tetragonal zircon BiVO4 in I41/amd by r²SCAN → net spin moment 0.00 Bohr magnetons per atom
Cr1 Mn1 Nb1 Ni1 Ti1 in #99 by r²SCAN → net spin moment 0.07 Bohr magnetons per atom
F8 Se1 Ti1 in #2 by r2SCAN+rVV10 → net spin moment 0.00 Bohr magnetons per atom
NbBi2Sb in C2/m by r2SCAN+rVV10 → net spin moment 0.00 Bohr magnetons per atom
Er1 Mo3 in #166 by r²SCAN (remark: 4f moments left out) → net spin moment 0.00 Bohr magnetons per atom
Pt4O5 in P42/m by r²SCAN → net spin moment 0.00 Bohr magnetons per atom
Cu1 Mo2 Pt1 S6 in #149 by r2SCAN+rVV10 → net spin moment 0.00 Bohr magnetons per atom
N4 Na1 Ta1 W1 in #11 by r²SCAN → net spin moment 0.00 Bohr magnetons per atom
Ag1 Ca2 O8 P2 in #2 by r²SCAN → net spin moment 0.00 Bohr magnetons per atom
InAsSe3 in Pnma by r2SCAN+rVV10 → net spin moment 0.00 Bohr magnetons per atom
Ga1 La1 Mg1 Te4 in #23 by r2SCAN+rVV10 → net spin moment 0.00 Bohr magnetons per atom
H2 Hf1 O1 in #59 by r²SCAN → net spin moment 0.00 Bohr magnetons per atom
Al1 Cr1 Pt1 Se4 in #11 by r2SCAN+rVV10 → net spin moment 0.00 Bohr magnetons per atom
CaBi2SiO6 in P21 by r²SCAN → net spin moment 0.00 Bohr magnetons per atom
Ge3MoN4 in R3m by r²SCAN → net spin moment 0.00 Bohr magnetons per atom
O4 Ti1 V2 in #164 by r2SCAN+U (remark: the magnetic order is undecided) → net spin moment 0.00 Bohr magnetons per atom